Simulation summary

[r2SCAN + spin-orbit coupling] CaBr2·4H2O (space group #2): valence-band spin-splitting energy = 0.00 meV, linear spin-splitting coefficient for holes = 0.00 eV Å, conduction-band spin splitting = 0.00 meV, spin-splitting parameter α of the conduction band = 0.00 eV Å
[r2SCAN + spin-orbit coupling] SiBCNH3Cl5 (space group P21/m): valence-band spin-splitting energy = 0.00 meV, linear spin-splitting coefficient for holes = 0.00 eV Å, conduction-band spin splitting = 0.00 meV, spin-splitting parameter α of the conduction band = 0.00 eV Å